Relaxed structures from a DFT study of chd adsorbed on Ru(0001) precovered with 2.0 CH2CHCHCH2 per nm²

They can include metastable forms and reference structures, such as a clean host or a free molecule. Learned potentials proposed many of the starting structures, and made any amorphous part.

A slab (C14H20Ru64), relaxed in rev-vdW-DF2 with the first 32 atoms held:
98
Lattice="10.8425 0 0 -5.4212 9.3898 0 0 0 22.5" pbc="T T F"
Ru 0 1.565 6
Ru 2.711 1.565 6
Ru 5.421 1.565 6
Ru 8.132 1.565 6
Ru -1.355 3.912 6
Ru 1.355 3.912 6
Ru 4.066 3.912 6
Ru 6.777 3.912 6
Ru -2.711 6.26 6
Ru 0 6.26 6
Ru 2.711 6.26 6
Ru 5.421 6.26 6
Ru -4.066 8.607 6
Ru -1.355 8.607 6
Ru 1.355 8.607 6
Ru 4.066 8.607 6
Ru 1.355 0.783 8.138
Ru 4.066 0.783 8.138
Ru 6.777 0.783 8.138
Ru 9.487 0.783 8.138
Ru 0 3.13 8.138
Ru 2.711 3.13 8.138
Ru 5.421 3.13 8.138
Ru 8.132 3.13 8.138
Ru -1.355 5.477 8.138
Ru 1.355 5.477 8.138
Ru 4.066 5.477 8.138
Ru 6.777 5.477 8.138
Ru -2.711 7.825 8.138
Ru 0 7.825 8.138
Ru 2.711 7.825 8.138
Ru 5.421 7.825 8.138
Ru 0.004 6.274 10.22
Ru 0.007 1.563 10.262
Ru 2.727 1.57 10.258
Ru 5.447 1.565 10.283
Ru 8.136 1.566 10.274
Ru -1.347 3.908 10.279
Ru 1.365 3.904 10.272
Ru 4.074 3.907 10.259
Ru 6.778 3.897 10.266
Ru -2.695 6.25 10.262
Ru 2.726 6.25 10.261
Ru 5.433 6.263 10.276
Ru -4.049 8.603 10.256
Ru -1.352 8.611 10.269
Ru 1.374 8.597 10.292
Ru 4.071 8.6 10.28
Ru 4.074 0.775 12.315
Ru 6.771 0.761 12.312
Ru 9.496 0.804 12.3
Ru 0.02 3.137 12.3
Ru 2.729 3.144 12.301
Ru -1.329 5.488 12.316
Ru 4.086 5.475 12.308
Ru 6.814 5.474 12.294
Ru 0.002 7.837 12.326
Ru 1.372 0.825 12.388
Ru 1.361 5.47 12.393
Ru -2.717 7.786 12.362
Ru 5.489 7.82 12.356
Ru 5.416 3.12 12.451
Ru 8.197 3.135 12.454
Ru 2.752 7.852 12.458
C 0.212 6.327 14.118
H 0.026 7.439 14.288
C 0.555 0.13 14.446
H 3.852 0.692 14.362
C 6.129 8.07 14.425
C 6.11 2.844 14.526
C 7.417 3.495 14.506
C 4.899 3.604 14.548
C 1.545 5.873 14.487
C 2.659 6.818 14.509
C -3.285 7.62 14.474
C 1.666 1.03 14.557
C 8.64 2.764 14.586
H -0.644 5.769 14.551
C 2.544 8.242 14.595
H 10.404 0.536 14.671
H 6.086 1.793 14.842
H 1.403 2.056 14.843
H 7.425 4.562 14.766
H 4.979 4.672 14.789
H 3.62 6.38 14.809
H -3.226 6.555 14.757
H 8.576 1.71 14.876
H 3.989 3.136 14.931
H 1.581 8.678 14.884
H -1.312 3.275 14.965
H 5.399 7.513 15.036
H 3.4 8.769 15.024
C 2.995 0.534 15.093
H 1.653 4.956 15.076
C -2.464 8.448 15.464
H -1.441 8.056 15.577
H 3.299 1.147 15.962
H -2.946 8.359 16.461

A slab (C14H20Ru64), relaxed in rev-vdW-DF2 with the first 32 atoms held:
98
Lattice="10.8425 0 0 -5.4212 9.3898 0 0 0 22.5" pbc="T T F"
Ru 0 1.565 6
Ru 2.711 1.565 6
Ru 5.421 1.565 6
Ru 8.132 1.565 6
Ru -1.355 3.912 6
Ru 1.355 3.912 6
Ru 4.066 3.912 6
Ru 6.777 3.912 6
Ru -2.711 6.26 6
Ru 0 6.26 6
Ru 2.711 6.26 6
Ru 5.421 6.26 6
Ru -4.066 8.607 6
Ru -1.355 8.607 6
Ru 1.355 8.607 6
Ru 4.066 8.607 6
Ru 1.355 0.783 8.138
Ru 4.066 0.783 8.138
Ru 6.777 0.783 8.138
Ru 9.487 0.783 8.138
Ru 0 3.13 8.138
Ru 2.711 3.13 8.138
Ru 5.421 3.13 8.138
Ru 8.132 3.13 8.138
Ru -1.355 5.477 8.138
Ru 1.355 5.477 8.138
Ru 4.066 5.477 8.138
Ru 6.777 5.477 8.138
Ru -2.711 7.825 8.138
Ru 0 7.825 8.138
Ru 2.711 7.825 8.138
Ru 5.421 7.825 8.138
Ru -1.34 3.905 10.239
Ru 1.36 3.915 10.249
Ru 0.008 1.563 10.277
Ru 2.716 1.567 10.277
Ru 5.418 1.573 10.276
Ru 8.13 1.567 10.274
Ru 4.074 3.908 10.253
Ru 6.771 3.907 10.276
Ru 2.73 6.241 10.291
Ru -2.685 6.256 10.253
Ru -0.002 6.268 10.28
Ru 5.414 6.267 10.27
Ru -4.044 8.61 10.278
Ru -1.35 8.607 10.27
Ru 1.368 8.601 10.262
Ru 4.06 8.606 10.263
Ru 1.355 0.781 12.311
Ru 4.051 0.762 12.324
Ru 0.004 3.124 12.301
Ru 5.437 3.178 12.324
Ru 8.143 3.159 12.322
Ru 1.361 5.481 12.307
Ru 6.77 5.505 12.3
Ru -0.004 7.849 12.332
Ru 2.728 7.805 12.32
Ru 5.415 7.851 12.29
Ru 6.759 0.824 12.376
Ru 9.511 0.789 12.383
Ru -1.322 5.474 12.406
Ru -2.754 7.848 12.433
Ru 2.686 3.111 12.472
Ru 4.103 5.496 12.484
C -1.636 4.254 14.239
C 0.186 9.321 14.181
C 8.125 -0.001 14.286
H 1.144 5.525 14.257
H 6.963 5.824 14.316
C -2.928 6.435 14.283
H 2.684 8.262 14.316
H 8.243 3.683 14.37
C 4.502 4.217 14.363
H 0.219 8.207 14.383
C 6.85 0.636 14.492
C 3.491 3.165 14.504
C -1.706 5.681 14.498
H 4.701 0.351 14.648
C 9.406 0.61 14.551
C 2.103 3.504 14.587
H 5.549 3.913 14.558
C -3.068 7.833 14.589
H -0.803 3.715 14.71
C 4.128 5.591 14.659
H 3.827 2.191 14.865
H -4.059 8.184 14.896
H 4.768 9.332 14.926
H 1.447 2.706 14.95
C 1.709 4.904 15.029
H 4.946 6.246 14.984
H 6.812 1.562 15.076
H 9.385 1.577 15.069
H -0.92 6.154 15.095
H -2.25 8.304 15.145
C 2.889 5.733 15.521
H 2.593 6.788 15.629
H 0.946 4.829 15.826
H 3.153 5.383 16.541

A slab (C14H20Ru64), relaxed in rev-vdW-DF2 with the first 32 atoms held:
98
Lattice="10.8425 0 0 -5.4212 9.3898 0 0 0 22.5" pbc="T T F"
Ru 0 1.565 6
Ru 2.711 1.565 6
Ru 5.421 1.565 6
Ru 8.132 1.565 6
Ru -1.355 3.912 6
Ru 1.355 3.912 6
Ru 4.066 3.912 6
Ru 6.777 3.912 6
Ru -2.711 6.26 6
Ru 0 6.26 6
Ru 2.711 6.26 6
Ru 5.421 6.26 6
Ru -4.066 8.607 6
Ru -1.355 8.607 6
Ru 1.355 8.607 6
Ru 4.066 8.607 6
Ru 1.355 0.783 8.138
Ru 4.066 0.783 8.138
Ru 6.777 0.783 8.138
Ru 9.487 0.783 8.138
Ru 0 3.13 8.138
Ru 2.711 3.13 8.138
Ru 5.421 3.13 8.138
Ru 8.132 3.13 8.138
Ru -1.355 5.477 8.138
Ru 1.355 5.477 8.138
Ru 4.066 5.477 8.138
Ru 6.777 5.477 8.138
Ru -2.711 7.825 8.138
Ru 0 7.825 8.138
Ru 2.711 7.825 8.138
Ru 5.421 7.825 8.138
Ru 1.356 3.891 10.229
Ru 6.782 3.906 10.247
Ru 4.047 8.618 10.237
Ru 0.001 1.551 10.265
Ru 2.706 1.573 10.273
Ru 5.436 1.57 10.29
Ru 8.126 1.569 10.267
Ru -1.351 3.922 10.287
Ru 4.062 3.908 10.274
Ru 5.416 6.24 10.255
Ru -2.703 6.255 10.277
Ru 0.008 6.267 10.258
Ru 2.715 6.256 10.271
Ru -4.057 8.614 10.252
Ru -1.345 8.603 10.28
Ru 1.345 8.621 10.3
Ru 4.049 0.758 12.317
Ru 9.486 0.771 12.301
Ru -0.011 3.109 12.324
Ru 8.117 3.104 12.31
Ru 2.691 3.162 12.309
Ru 6.763 5.48 12.29
Ru -2.715 7.822 12.293
Ru -0.027 7.83 12.336
Ru 2.701 7.783 12.326
Ru 5.442 7.82 12.321
Ru 1.367 0.766 12.369
Ru -1.425 5.494 12.446
Ru 1.336 5.458 12.4
Ru 4.05 5.55 12.361
Ru 6.778 0.78 12.471
Ru 5.364 3.144 12.463
C 1.066 4.098 14.162
C 3.917 6.921 14.226
H 3.779 0.881 14.25
H 0.165 3.411 14.297
C 5.284 9.073 14.313
H 9.749 0.267 14.375
C 7.167 2.145 14.381
H 3 7.551 14.412
C 1.094 0.437 14.508
H 8.224 2.424 14.545
C 6.17 3.199 14.509
C 0.827 5.494 14.482
C -0.518 6.063 14.459
C 5.174 7.654 14.46
C 6.793 0.772 14.649
C 4.783 2.859 14.592
H 1.944 3.622 14.63
C -1.736 5.324 14.595
H -0.559 7.139 14.686
H 6.51 4.195 14.81
H 3.79 6.004 14.827
H 4.129 3.66 14.948
H -3.508 9.227 14.932
H 7.617 0.129 14.979
H 0.979 1.398 15.024
C 4.377 1.463 15.025
H -1.677 4.299 14.973
H -2.609 5.877 14.957
H 5.991 7.133 14.972
H 1.575 6.029 15.076
C 5.545 0.601 15.491
H -0.181 8.934 15.534
H 3.618 1.539 15.825
H 5.801 0.896 16.53

A slab (C14H20Ru64), relaxed in rev-vdW-DF2 with the first 32 atoms held:
98
Lattice="10.8425 0 0 -5.4212 9.3898 0 0 0 22.5" pbc="T T F"
Ru 0 1.565 6
Ru 2.711 1.565 6
Ru 5.421 1.565 6
Ru 8.132 1.565 6
Ru -1.355 3.912 6
Ru 1.355 3.912 6
Ru 4.066 3.912 6
Ru 6.777 3.912 6
Ru -2.711 6.26 6
Ru 0 6.26 6
Ru 2.711 6.26 6
Ru 5.421 6.26 6
Ru -4.066 8.607 6
Ru -1.355 8.607 6
Ru 1.355 8.607 6
Ru 4.066 8.607 6
Ru 1.355 0.783 8.138
Ru 4.066 0.783 8.138
Ru 6.777 0.783 8.138
Ru 9.487 0.783 8.138
Ru 0 3.13 8.138
Ru 2.711 3.13 8.138
Ru 5.421 3.13 8.138
Ru 8.132 3.13 8.138
Ru -1.355 5.477 8.138
Ru 1.355 5.477 8.138
Ru 4.066 5.477 8.138
Ru 6.777 5.477 8.138
Ru -2.711 7.825 8.138
Ru 0 7.825 8.138
Ru 2.711 7.825 8.138
Ru 5.421 7.825 8.138
Ru -1.34 3.907 10.237
Ru 2.723 6.263 10.248
Ru 1.341 8.604 10.239
Ru -0.004 1.558 10.263
Ru 2.711 1.558 10.264
Ru 5.425 1.564 10.289
Ru 8.119 1.559 10.275
Ru 1.361 3.91 10.278
Ru 4.077 3.894 10.29
Ru 6.789 3.888 10.263
Ru -2.707 6.251 10.275
Ru 0.008 6.257 10.293
Ru 5.423 6.253 10.274
Ru -4.058 8.596 10.253
Ru -1.364 8.597 10.276
Ru 4.062 8.602 10.254
Ru 4.048 0.778 12.322
Ru 6.789 0.754 12.321
Ru 9.487 0.786 12.302
Ru -0.014 3.123 12.3
Ru 2.709 3.12 12.298
Ru -1.357 5.461 12.318
Ru 4.046 5.474 12.314
Ru 6.749 5.461 12.302
Ru -0.019 7.812 12.339
Ru 5.46 7.812 12.345
Ru 1.347 0.808 12.376
Ru 5.379 3.121 12.443
Ru 8.162 3.103 12.422
Ru 1.366 5.425 12.437
Ru -2.728 7.766 12.378
Ru 2.705 7.834 12.383
C 1.365 8.357 14.155
C -1.878 3.894 14.336
H 0.342 7.9 14.34
C 0.419 0.037 14.425
H 3.68 0.731 14.354
C 6.417 3.813 14.397
C 6.062 7.991 14.426
C 1.498 0.982 14.545
C 7.723 3.178 14.516
H 6.381 4.916 14.508
H -1.889 4.994 14.496
C 2.403 6.064 14.456
C 2.505 7.517 14.481
C -3.338 7.597 14.486
H 10.24 0.402 14.633
C 5.203 3.093 14.625
C 1.188 5.316 14.597
H 1.38 9.378 14.584
H 3.349 5.541 14.686
H 1.189 1.992 14.84
H -0.984 3.43 14.77
H -3.24 6.543 14.785
H 5.301 2.083 15.035
H 7.756 2.205 15.019
H 4.331 3.636 14.999
H 1.288 4.293 14.971
H 0.308 5.84 14.982
H 5.342 7.391 15.005
H 3.336 7.953 15.042
C 2.841 0.543 15.095
C -2.547 8.459 15.469
H -1.507 8.108 15.561
H 3.122 1.181 15.954
H -3.012 8.345 16.472

A slab (C14H20Ru64), relaxed in rev-vdW-DF2 with the first 32 atoms held:
98
Lattice="10.8425 0 0 -5.4212 9.3898 0 0 0 22.5" pbc="T T F"
Ru 0 1.565 6
Ru 2.711 1.565 6
Ru 5.421 1.565 6
Ru 8.132 1.565 6
Ru -1.355 3.912 6
Ru 1.355 3.912 6
Ru 4.066 3.912 6
Ru 6.777 3.912 6
Ru -2.711 6.26 6
Ru 0 6.26 6
Ru 2.711 6.26 6
Ru 5.421 6.26 6
Ru -4.066 8.607 6
Ru -1.355 8.607 6
Ru 1.355 8.607 6
Ru 4.066 8.607 6
Ru 1.355 0.783 8.138
Ru 4.066 0.783 8.138
Ru 6.777 0.783 8.138
Ru 9.487 0.783 8.138
Ru 0 3.13 8.138
Ru 2.711 3.13 8.138
Ru 5.421 3.13 8.138
Ru 8.132 3.13 8.138
Ru -1.355 5.477 8.138
Ru 1.355 5.477 8.138
Ru 4.066 5.477 8.138
Ru 6.777 5.477 8.138
Ru -2.711 7.825 8.138
Ru 0 7.825 8.138
Ru 2.711 7.825 8.138
Ru 5.421 7.825 8.138
Ru 4.067 3.906 10.248
Ru 1.359 8.6 10.242
Ru 0.002 1.555 10.266
Ru 2.722 1.562 10.262
Ru 5.44 1.564 10.277
Ru 8.136 1.566 10.279
Ru -1.349 3.904 10.278
Ru 1.364 3.906 10.28
Ru 6.775 3.894 10.265
Ru -2.693 6.246 10.268
Ru 0.017 6.26 10.268
Ru 2.733 6.264 10.267
Ru 5.434 6.256 10.284
Ru -4.052 8.596 10.254
Ru -1.359 8.603 10.266
Ru 4.068 8.603 10.273
Ru 4.058 0.779 12.313
Ru 6.786 0.759 12.303
Ru 9.486 0.784 12.309
Ru 0.008 3.121 12.299
Ru 2.736 3.128 12.294
Ru -1.328 5.495 12.306
Ru 4.077 5.458 12.308
Ru 6.81 5.462 12.297
Ru 0.006 7.835 12.318
Ru 1.364 0.807 12.377
Ru 5.413 3.102 12.443
Ru -2.706 7.775 12.37
Ru 2.702 7.815 12.427
Ru 5.48 7.807 12.359
Ru 8.194 3.135 12.459
Ru 1.357 5.417 12.452
C 1.395 8.297 14.177
H 0.311 7.973 14.3
C 0.459 0.001 14.446
H 3.719 0.766 14.361
C 6.123 7.961 14.438
C 1.523 0.967 14.546
C 6.03 2.927 14.527
C 7.348 3.554 14.494
C 4.829 3.708 14.489
C 0.681 5.334 14.537
C 2.015 5.868 14.544
C 2.374 7.285 14.518
C -3.272 7.589 14.483
C 8.564 2.817 14.608
H 1.513 9.286 14.649
H 10.279 0.343 14.668
H 7.37 4.628 14.729
H 4.918 4.785 14.697
H 1.196 1.97 14.847
H -0.169 5.984 14.783
H -3.147 6.533 14.771
H 8.496 1.767 14.915
H 5.975 1.901 14.909
H 3.912 3.259 14.887
H 0.574 4.322 14.94
H 2.799 5.207 14.919
H -1.396 3.333 14.995
H 5.407 7.348 15.008
C 2.876 0.55 15.096
H 3.248 7.582 15.108
H -1.441 8.128 15.55
C -2.487 8.463 15.462
H 3.139 1.18 15.967
H -2.944 8.34 16.468
